DFT results

Calculations on BaGe2As2 in P42mc (temperature: 300) with DFT (r2SCAN) yield a lattice thermal conductivity in its best direction at 300 K by the Boltzmann equation in r2SCAN of 1.49 W/(m K), a mean lattice thermal conductivity with one isotope of each element at 300 K by the Boltzmann equation in r2SCAN of 1.50 W/(m K), a share of the heat-carrying phonons' scattering that is by four-phonon collisions at 300 K by the Boltzmann equation in r2SCAN of 7.5 %, a free path beyond which half of the heat is carried at 300 K by the Boltzmann equation in r2SCAN of 48.0 nm, a lattice thermal conductivity along a at 300 K by the Boltzmann equation in r2SCAN of 1.49 W/(m K) and a lattice thermal conductivity along b at 300 K by the Boltzmann equation in r2SCAN of 1.49 W/(m K).